Simulation summary

At the r2SCAN with HSE06 band edges level, Ca_{Mg} in Ca1 Mg1 O6 Si2 in C2/c, monoclinic shows a charge-state transition level (+1/0) referenced to the VBM of 1.22 eV and a donor ionization energy (+1/0) of 5.28 eV. According to r2SCAN with HSE06 band edges, Vac_{O} in In2 O7 Si2 in C2/m, monoclinic (Wyckoff 2c, x = 0, y = 0, z = 0.5) (remark: further charges may be stable) has a charge-state transition level (+2/0) referenced to the VBM of 3.73 eV and a charge-state transition level (+2/0) under the CBM of 0.99 eV.